Computed values

- gaseous HfCl2(OtBu)⁻, singlet, anion of: (tert-butoxo)dichlorohafnium: ωB97X-D3(BJ) ZPE 3.461 eV
- gaseous Mo(OH)2⁻, quartet, anion of: dihydroxomolybdenum: ωB97X-D3(BJ) ZPE 0.675 eV, smallest harmonic wavenumber 87 cm⁻¹, highest harmonic frequency ω_max 3831 cm⁻¹
- gaseous GaCl(NH3)⁺, doublet, cation of: amminechlorogallium: ωB97X-D3(BJ) ZPE 1.087 eV, highest harmonic frequency ω_max 3555 cm⁻¹
- gaseous SiF2Br2⁻, doublet, anion of: dibromodifluorosilane: ωB97X-D3(BJ) ZPE 0.195 eV, smallest harmonic wavenumber 91 cm⁻¹, highest harmonic frequency ω_max 846 cm⁻¹
- gaseous Ni(C2H4)(CO)2, name: dicarbonyl(ethylene)nickel: ωB97X-D3(BJ) ZPE 1.915 eV
- gaseous SiF3(OEt), name: ethoxytrifluorosilane: ωB97X-D3(BJ) ZPE 2.216 eV
- gaseous SbH(NHMe)2⁺, doublet, cation of: hydridobis(methylamido)antimony: ωB97X-D3(BJ) ZPE 3.109 eV
- gaseous C2HF5⁺, doublet, cation of: pentafluoroethane: ωB97X-D3(BJ) ZPE 0.987 eV, smallest harmonic wavenumber 44 cm⁻¹, highest harmonic frequency ω_max 3113 cm⁻¹
- gaseous Al(iPr)⁺, doublet, cation of: isopropylaluminium: ωB97X-D3(BJ) ZPE 2.499 eV
- gaseous BCl3(py)⁺, doublet, cation of: trichloro(pyridine)boron: ωB97X-D3(BJ) ZPE 2.750 eV
- gaseous Ru(EtCp)Et⁺, doublet, cation of: ethyl(ethylcyclopentadienyl)ruthenium: ωB97X-D3(BJ) ZPE 5.639 eV
- gaseous B(SiH3)2⁺, singlet, cation of: bis(silyl)boron: ωB97X-D3(BJ) ZPE 1.401 eV